DFT results

PBEsol ΔSCF on r2SCAN+rVV10 geometries run on Mo(110) slab with a p(2×1) array of O adatoms in threefold-coordinated hollows (½ monolayer), surface Mo atom (bonded to 2 O and 10 Mo, and to N of the adsorbate; 1.0 Å below the adsorbate-free surface's top heavy atom) beside the adsorbed product of the step Ti(NMe2)4 → Ti(NMe2)3* + NMe2*, coverage 0.89 per nm² (remark: its lab check passed, but had no case like this; the product may have lower forms) finished: binding energy Eb of the molybdenum 3d5/2 level with respect to the Fermi energy after calibration to one experimental line = 228.35 eV, Mo 3d5/2 binding energy shift relative to the substrate peak = 0.45 eV